bcc Co by DFT (LDA) → net moment 1.71 μB/atom; vs measured: saturation moment per atom 1.41 μB (bcc)
paraelectric LiNbO3 (space group R-3c, no. 167), -1.5% equibiaxial strain in (0001) by PET-OMat-S (machine-learned potential) → energy relative to the unstrained cell 4.047 meV/atom, mean in-plane stress, positive in tension -4.014 GPa
Bi2Sb2Se3Te3 (space group R3m, no. 160) by DFT (r2SCAN) (remark: doubtful: it includes the strain energy of another functional's geometry) → energy of formation -0.28 eV/atom
MgZnIn4O8 (space group F-43m, no. 216), external pressure of 6 GPa by HSE06@PBE → computed band gap 3.19 eV
SnPtS4 (space group P-3m1, no. 164) by rVV10 → shear modulus (Hill average) 25.85 GPa, Young's modulus (Hill average) 65.02 GPa, elastic constant C11 150.6 GPa, elastic constant C12 44.26 GPa, elastic constant C13 23.42 GPa
Ba2AuScCl8 (space group P4mm, no. 99) by PBE+D3(BJ) → density 4.079 g/cm³, mean distance to the nearest neighbour 2.695 Å, lattice constant a 4.980 Å, lattice constant c 13.14 Å, mean distance from the Sc site to its 5 nearest neighbours 2.470 Å
Sc4HfGeSi2O14 (space group Cm, no. 8), constrained to the In4HfGeSi2O14 lattice by WC → computed band gap 4.06 eV
Cr3NiO6 (space group R3, no. 146), constrained to the Ti3NiO6 lattice by DFT-PBE → largest spin moment on one atom 2.735 μB